Relaxed structures from a DFT study of cyclo[CH2CH2CH2CH2CH2] adsorbed on Al-terminated D023-ZrAl3(110)

They can include metastable forms and reference structures, such as a clean host or a free molecule. Learned potentials proposed many of the starting structures, and made any amorphous part.

A slab (Al66C5H10Zr18), relaxed in rev-vdW-DF2 with the first 48 atoms held:
99
Lattice="12.1265 0 0 -0.2084 12.1247 0 0 0 27.5" pbc="T T F"
Al 6.063 0 6
Al 0.993 1.01 6
Al 8.05 2.021 6
Al 2.979 3.031 6
Al 10.036 4.042 6
Al 4.966 5.052 6
Al -0.104 6.062 6
Al 6.952 7.073 6
Al 1.882 8.083 6
Al 8.938 9.094 6
Al 3.869 10.104 6
Al 10.925 11.114 6
Al 3.529 0.505 7.417
Zr 10.662 1.439 7.417
Zr 5.437 2.602 7.417
Al 0.444 3.537 7.417
Al 7.502 4.546 7.417
Zr 2.508 5.481 7.417
Zr 9.41 6.644 7.417
Al 4.416 7.579 7.417
Al 11.474 8.588 7.417
Zr 6.481 9.523 7.417
Zr 1.256 10.685 7.417
Al 8.389 11.62 7.417
Al 6.063 0 8.834
Al 0.993 1.01 8.834
Al 8.05 2.021 8.834
Al 2.979 3.031 8.834
Al 10.036 4.042 8.834
Al 4.966 5.052 8.834
Al -0.104 6.062 8.834
Al 6.952 7.073 8.834
Al 1.882 8.083 8.834
Al 8.938 9.094 8.834
Al 3.869 10.104 8.834
Al 10.925 11.114 8.834
Zr 3.451 0.581 10.25
Al 10.584 1.516 10.25
Al 5.515 2.525 10.25
Zr 0.522 3.46 10.25
Zr 7.423 4.623 10.25
Al 2.43 5.558 10.25
Al 9.488 6.567 10.25
Zr 4.495 7.502 10.25
Zr 11.396 8.665 10.25
Al 6.403 9.599 10.25
Al 1.334 10.608 10.25
Zr 8.467 11.543 10.25
Al 6.063 -0.001 11.581
Al 8.05 2.021 11.581
Al 10.037 4.042 11.588
Al -0.105 6.063 11.587
Al 1.882 8.083 11.587
Al 3.868 10.103 11.588
Al 1.006 1.024 11.722
Al 2.966 3.019 11.719
Al 4.978 5.066 11.72
Al 6.939 7.059 11.722
Al 8.952 9.107 11.722
Al 10.912 11.101 11.722
Zr 10.655 1.447 13.049
Zr 5.445 2.594 13.044
Zr 2.499 5.49 13.05
Zr 6.473 9.53 13.049
Zr 9.417 6.636 13.051
Zr 1.264 10.678 13.051
Al 3.466 0.568 13.419
Al 0.504 3.476 13.417
Al 7.436 4.608 13.419
Al 4.478 7.518 13.417
Al 11.41 8.65 13.42
Al 8.454 11.556 13.423
Al 6.064 -0.001 14.228
Al 8.05 2.019 14.227
Al 10.034 4.041 14.241
Al 12.021 6.062 14.238
Al 1.882 8.084 14.238
Al 3.869 10.105 14.239
Al 1.002 1.021 14.545
Al 2.969 3.025 14.539
Al 4.972 5.062 14.541
Al 6.941 7.063 14.546
Al 8.946 9.102 14.547
Al 10.916 11.106 14.547
H 4.49 1.57 16.724
H 6.516 3.349 16.695
H 6.003 12.091 16.999
H 8.015 1.518 17.111
C 4.804 1.472 17.78
C 6.59 3.074 17.763
C 6.112 0.654 17.859
C 7.265 1.695 17.902
H 4.469 3.644 18.014
H 3.971 1 18.323
C 5.178 2.858 18.32
H 7.146 3.877 18.27
H 6.126 0.019 18.757
H 7.806 1.628 18.859
H 5.202 2.846 19.423

A slab (Al66C5H10Zr18), relaxed in rev-vdW-DF2 with the first 48 atoms held:
99
Lattice="12.1265 0 0 -0.2084 12.1247 0 0 0 27.5" pbc="T T F"
Al 6.063 0 6
Al 0.993 1.01 6
Al 8.05 2.021 6
Al 2.979 3.031 6
Al 10.036 4.042 6
Al 4.966 5.052 6
Al -0.104 6.062 6
Al 6.952 7.073 6
Al 1.882 8.083 6
Al 8.938 9.094 6
Al 3.869 10.104 6
Al 10.925 11.114 6
Al 3.529 0.505 7.417
Zr 10.662 1.439 7.417
Zr 5.437 2.602 7.417
Al 0.444 3.537 7.417
Al 7.502 4.546 7.417
Zr 2.508 5.481 7.417
Zr 9.41 6.644 7.417
Al 4.416 7.579 7.417
Al 11.474 8.588 7.417
Zr 6.481 9.523 7.417
Zr 1.256 10.685 7.417
Al 8.389 11.62 7.417
Al 6.063 0 8.834
Al 0.993 1.01 8.834
Al 8.05 2.021 8.834
Al 2.979 3.031 8.834
Al 10.036 4.042 8.834
Al 4.966 5.052 8.834
Al -0.104 6.062 8.834
Al 6.952 7.073 8.834
Al 1.882 8.083 8.834
Al 8.938 9.094 8.834
Al 3.869 10.104 8.834
Al 10.925 11.114 8.834
Zr 3.451 0.581 10.25
Al 10.584 1.516 10.25
Al 5.515 2.525 10.25
Zr 0.522 3.46 10.25
Zr 7.423 4.623 10.25
Al 2.43 5.558 10.25
Al 9.488 6.567 10.25
Zr 4.495 7.502 10.25
Zr 11.396 8.665 10.25
Al 6.403 9.599 10.25
Al 1.334 10.608 10.25
Zr 8.467 11.543 10.25
Al 6.063 0.001 11.578
Al 8.05 2.022 11.585
Al 10.036 4.042 11.587
Al -0.104 6.062 11.587
Al 1.882 8.083 11.587
Al 3.868 10.103 11.584
Al 1.006 1.024 11.722
Al 2.966 3.018 11.722
Al 4.979 5.066 11.722
Al 6.939 7.059 11.722
Al 8.952 9.107 11.721
Al 10.912 11.101 11.721
Zr 10.654 1.448 13.048
Zr 5.446 2.595 13.048
Zr 6.472 9.531 13.048
Zr 2.501 5.489 13.05
Zr 9.418 6.636 13.05
Zr 1.264 10.677 13.05
Al 3.465 0.568 13.422
Al 0.508 3.475 13.419
Al 7.438 4.61 13.419
Al 4.481 7.516 13.42
Al 11.411 8.65 13.421
Al 8.452 11.559 13.413
Al 6.063 0.002 14.225
Al 8.05 2.023 14.234
Al 10.036 4.041 14.239
Al -0.104 6.062 14.238
Al 1.882 8.083 14.238
Al 3.868 10.102 14.232
Al 1 1.02 14.547
Al 2.972 3.022 14.547
Al 4.976 5.06 14.546
Al 6.944 7.066 14.547
Al 8.945 9.104 14.543
Al 10.914 11.107 14.543
H 8.291 11.965 16.555
H 5.66 0.004 16.747
H 6.082 9.912 16.97
H 7.179 1.669 17.586
H 8.378 9.755 17.619
C 8.209 11.958 17.659
C 5.799 11.929 17.784
C 6.296 10.464 17.901
H 9.382 0.183 18.059
C 7.225 0.692 18.094
C 7.822 10.553 18.139
H 5.145 0.021 18.43
H 5.79 9.922 18.713
H 7.287 0.889 19.178
H 8.049 10.455 19.213

A slab (Al66C5H10Zr18), relaxed in rev-vdW-DF2 with the first 48 atoms held:
99
Lattice="12.1265 0 0 -0.2084 12.1247 0 0 0 27.5" pbc="T T F"
Al 6.063 0 6
Al 0.993 1.01 6
Al 8.05 2.021 6
Al 2.979 3.031 6
Al 10.036 4.042 6
Al 4.966 5.052 6
Al -0.104 6.062 6
Al 6.952 7.073 6
Al 1.882 8.083 6
Al 8.938 9.094 6
Al 3.869 10.104 6
Al 10.925 11.114 6
Al 3.529 0.505 7.417
Zr 10.662 1.439 7.417
Zr 5.437 2.602 7.417
Al 0.444 3.537 7.417
Al 7.502 4.546 7.417
Zr 2.508 5.481 7.417
Zr 9.41 6.644 7.417
Al 4.416 7.579 7.417
Al 11.474 8.588 7.417
Zr 6.481 9.523 7.417
Zr 1.256 10.685 7.417
Al 8.389 11.62 7.417
Al 6.063 0 8.834
Al 0.993 1.01 8.834
Al 8.05 2.021 8.834
Al 2.979 3.031 8.834
Al 10.036 4.042 8.834
Al 4.966 5.052 8.834
Al -0.104 6.062 8.834
Al 6.952 7.073 8.834
Al 1.882 8.083 8.834
Al 8.938 9.094 8.834
Al 3.869 10.104 8.834
Al 10.925 11.114 8.834
Zr 3.451 0.581 10.25
Al 10.584 1.516 10.25
Al 5.515 2.525 10.25
Zr 0.522 3.46 10.25
Zr 7.423 4.623 10.25
Al 2.43 5.558 10.25
Al 9.488 6.567 10.25
Zr 4.495 7.502 10.25
Zr 11.396 8.665 10.25
Al 6.403 9.599 10.25
Al 1.334 10.608 10.25
Zr 8.467 11.543 10.25
Al 6.064 0 11.588
Al 8.049 2.021 11.587
Al 10.035 4.042 11.587
Al -0.105 6.061 11.588
Al 1.881 8.082 11.579
Al 3.869 10.104 11.579
Al 1.005 1.024 11.72
Al 2.966 3.017 11.722
Al 4.979 5.065 11.722
Al 6.939 7.059 11.722
Al 8.952 9.107 11.722
Al 10.911 11.102 11.72
Zr 10.653 1.448 13.049
Zr 2.501 5.487 13.049
Zr 6.474 9.53 13.049
Zr 1.264 10.677 13.044
Zr 5.444 2.594 13.051
Zr 9.418 6.636 13.051
Al 3.464 0.566 13.419
Al 0.506 3.475 13.418
Al 7.438 4.608 13.42
Al 4.482 7.513 13.423
Al 11.411 8.651 13.419
Al 8.45 11.559 13.417
Al 6.062 -0.001 14.24
Al 8.049 2.021 14.238
Al 10.036 4.042 14.238
Al -0.104 6.063 14.239
Al 1.883 8.081 14.225
Al 3.87 10.102 14.225
Al 1 1.019 14.543
Al 2.969 3.021 14.547
Al 4.974 5.06 14.548
Al 6.944 7.065 14.548
Al 8.948 9.104 14.546
Al 10.915 11.108 14.541
H 0.456 9.601 16.705
H 2.451 11.405 16.694
H 2.159 7.961 17.018
H 3.929 9.552 17.028
C 0.756 9.493 17.763
C 2.535 11.103 17.754
C 2.064 8.679 17.853
C 3.216 9.722 17.855
H 0.414 11.662 18.023
H -0.082 9.017 18.293
C 1.127 10.875 18.317
H 3.094 11.895 18.275
H 2.085 8.078 18.775
H 3.802 9.647 18.784
H 1.157 10.85 19.42

A slab (Al66C5H10Zr18), relaxed in rev-vdW-DF2 with the first 48 atoms held:
99
Lattice="12.1265 0 0 -0.2084 12.1247 0 0 0 27.5" pbc="T T F"
Al 6.063 0 6
Al 0.993 1.01 6
Al 8.05 2.021 6
Al 2.979 3.031 6
Al 10.036 4.042 6
Al 4.966 5.052 6
Al -0.104 6.062 6
Al 6.952 7.073 6
Al 1.882 8.083 6
Al 8.938 9.094 6
Al 3.869 10.104 6
Al 10.925 11.114 6
Al 3.529 0.505 7.417
Zr 10.662 1.439 7.417
Zr 5.437 2.602 7.417
Al 0.444 3.537 7.417
Al 7.502 4.546 7.417
Zr 2.508 5.481 7.417
Zr 9.41 6.644 7.417
Al 4.416 7.579 7.417
Al 11.474 8.588 7.417
Zr 6.481 9.523 7.417
Zr 1.256 10.685 7.417
Al 8.389 11.62 7.417
Al 6.063 0 8.834
Al 0.993 1.01 8.834
Al 8.05 2.021 8.834
Al 2.979 3.031 8.834
Al 10.036 4.042 8.834
Al 4.966 5.052 8.834
Al -0.104 6.062 8.834
Al 6.952 7.073 8.834
Al 1.882 8.083 8.834
Al 8.938 9.094 8.834
Al 3.869 10.104 8.834
Al 10.925 11.114 8.834
Zr 3.451 0.581 10.25
Al 10.584 1.516 10.25
Al 5.515 2.525 10.25
Zr 0.522 3.46 10.25
Zr 7.423 4.623 10.25
Al 2.43 5.558 10.25
Al 9.488 6.567 10.25
Zr 4.495 7.502 10.25
Zr 11.396 8.665 10.25
Al 6.403 9.599 10.25
Al 1.334 10.608 10.25
Zr 8.467 11.543 10.25
Al 6.063 0 11.579
Al 8.05 2.021 11.58
Al 10.037 4.042 11.588
Al -0.104 6.062 11.587
Al 1.882 8.083 11.587
Al 3.868 10.103 11.588
Al 1.006 1.024 11.722
Al 2.966 3.018 11.722
Al 4.979 5.066 11.722
Al 6.939 7.059 11.722
Al 8.951 9.106 11.721
Al 10.912 11.101 11.721
Zr 10.654 1.448 13.049
Zr 5.445 2.595 13.044
Zr 6.472 9.531 13.049
Zr 2.501 5.489 13.05
Zr 9.418 6.636 13.05
Zr 1.264 10.677 13.05
Al 3.465 0.568 13.421
Al 0.508 3.475 13.42
Al 7.437 4.609 13.421
Al 4.48 7.515 13.42
Al 11.411 8.65 13.421
Al 8.451 11.559 13.414
Al 6.061 0 14.226
Al 8.049 2.023 14.226
Al 10.036 4.041 14.239
Al -0.104 6.062 14.238
Al 1.882 8.083 14.237
Al 3.869 10.104 14.239
Al 1.001 1.02 14.547
Al 2.974 3.021 14.547
Al 4.975 5.057 14.547
Al 6.943 7.065 14.548
Al 8.945 9.103 14.542
Al 10.915 11.108 14.542
H 8.242 11.755 16.563
H 5.706 0.657 16.811
H 7.281 2.338 16.842
H 9.446 1.627 17.615
H 6.292 10.651 17.596
C 8.17 11.816 17.666
C 6.182 0.708 17.81
C 7.25 1.834 17.828
C 8.597 1.139 18.12
H 8.908 11.111 18.08
C 6.732 11.522 18.107
H 5.364 0.888 18.522
H 7.02 2.621 18.561
H 8.805 1.157 19.203
H 6.715 11.312 19.19

A slab (Al66C5H10Zr18), relaxed in rev-vdW-DF2 with the first 48 atoms held:
99
Lattice="12.1265 0 0 -0.2084 12.1247 0 0 0 27.5" pbc="T T F"
Al 6.063 0 6
Al 0.993 1.01 6
Al 8.05 2.021 6
Al 2.979 3.031 6
Al 10.036 4.042 6
Al 4.966 5.052 6
Al -0.104 6.062 6
Al 6.952 7.073 6
Al 1.882 8.083 6
Al 8.938 9.094 6
Al 3.869 10.104 6
Al 10.925 11.114 6
Al 3.529 0.505 7.417
Zr 10.662 1.439 7.417
Zr 5.437 2.602 7.417
Al 0.444 3.537 7.417
Al 7.502 4.546 7.417
Zr 2.508 5.481 7.417
Zr 9.41 6.644 7.417
Al 4.416 7.579 7.417
Al 11.474 8.588 7.417
Zr 6.481 9.523 7.417
Zr 1.256 10.685 7.417
Al 8.389 11.62 7.417
Al 6.063 0 8.834
Al 0.993 1.01 8.834
Al 8.05 2.021 8.834
Al 2.979 3.031 8.834
Al 10.036 4.042 8.834
Al 4.966 5.052 8.834
Al -0.104 6.062 8.834
Al 6.952 7.073 8.834
Al 1.882 8.083 8.834
Al 8.938 9.094 8.834
Al 3.869 10.104 8.834
Al 10.925 11.114 8.834
Zr 3.451 0.581 10.25
Al 10.584 1.516 10.25
Al 5.515 2.525 10.25
Zr 0.522 3.46 10.25
Zr 7.423 4.623 10.25
Al 2.43 5.558 10.25
Al 9.488 6.567 10.25
Zr 4.495 7.502 10.25
Zr 11.396 8.665 10.25
Al 6.403 9.599 10.25
Al 1.334 10.608 10.25
Zr 8.467 11.543 10.25
Al 6.064 0 11.587
Al 8.05 2.021 11.587
Al 10.036 4.041 11.587
Al -0.104 6.062 11.586
Al 1.882 8.084 11.581
Al 3.869 10.105 11.585
Al 1.006 1.024 11.721
Al 2.966 3.017 11.722
Al 4.978 5.064 11.715
Al 6.94 7.06 11.721
Al 8.952 9.107 11.722
Al 10.912 11.101 11.722
Zr 10.655 1.447 13.05
Zr 2.501 5.489 13.047
Zr 9.419 6.636 13.05
Zr 6.473 9.531 13.048
Zr 1.264 10.678 13.049
Zr 5.445 2.595 13.05
Al 3.466 0.567 13.418
Al 0.508 3.475 13.419
Al 7.44 4.609 13.422
Al 4.479 7.518 13.412
Al 11.41 8.651 13.422
Al 8.452 11.559 13.418
Al 6.064 0 14.239
Al 8.05 2.021 14.238
Al 10.037 4.042 14.238
Al -0.103 6.062 14.236
Al 1.882 8.084 14.228
Al 3.869 10.105 14.235
Al 1.003 1.019 14.545
Al 2.971 3.022 14.543
Al 4.974 5.062 14.535
Al 6.945 7.068 14.54
Al 8.946 9.104 14.546
Al 10.916 11.106 14.545
H 4.309 7.916 16.553
H 2.31 5.532 16.9
H 4.603 5.224 17.102
H 1.907 7.878 17.059
C 4.044 7.974 17.625
C 2.598 7.501 17.834
C 2.679 5.954 17.85
H 4.215 9.011 17.952
C 4.177 5.611 18.052
H 5.936 6.948 18.142
C 4.866 6.939 18.401
H 2.053 5.529 18.649
H 4.344 4.825 18.802
H 2.219 7.877 18.798
H 4.785 7.135 19.484
